Pb2ZrTiO6 (R3m, #160), La atom occupying a Pb lattice site (La_{Pb}), 3a site, 9-fold coordinated by O, average neighbour distance 2.77 Å, with elemental reservoirs | rev-vdW-DF2 with HSE06 band edges (remark: not checked against measurements) | formation energy for E_F in the middle of the band gap: -5.76 eV | stable charge state q at midgap E_F: 1 e
ZnInGaO4 (R3m), Be on Zn's site, ordered model, neutral | DFT-HSE06 | smallest eigenvalue of the on-site force-constant matrix of Be: 9.5 eV/Å² | middle eigenvalue of the on-site force-constant matrix of Be: 9.5 eV/Å² | on-site spring constant k_max of beryllium in the direction of greatest stiffness: 10.0 eV/Å²